{"formula": "rock salt AlN with Zn on 16.7% of the cation sites and Ta on 8.33% of the cation sites", "case": "stress-free, one quasi-random Al36Zn8Ta4N48 cell", "xc": "r2SCAN+rVV10", "remark": "not checked against measurements", "a-axis length [Å]": 4.133}
{"formula": "gaseous RhCp(CO)(PF3)", "case": "name: carbonyl(cyclopentadienyl)(trifluorophosphine)rhodium", "xc": "ωB97M-V//ωB97X-D3(BJ)", "C(2p) character of the hole left by vertical ionisation [%]": 56, "Rh(4d) character of the hole left by vertical ionisation [%]": 28, "P(3p) character of the hole left by vertical ionisation [%]": 5, "O(2p) character of the hole left by vertical ionisation [%]": 5, "root-mean-square orbital radius r_rms of the electron removed by vertical ionization [Å]": 2.1}